First-principles data

compound & symmetry & case & method & mean outward shift of the defect site's first shell of neighbours [Å] & largest shift of a host atom [Å] \\
\hline
rhombohedral Ta2NbWC3 & R3m, No. 160 & neutral antisite tantalum on the tungsten sublattice (TaW), supercell of 28 atoms & r2SCAN meta-GGA & 0.022 & 0.024 \\